Computed values

- O2 interstitial in amorphous InGaZnO4 with a low mass density of 4.75 g cm⁻³: DD-PBE0 (remark: a learned potential made the glass; not checked against measurements, and a related check on crystals missed) spread (standard deviation) of the effective U across sites neighbouring voids 0.30 eV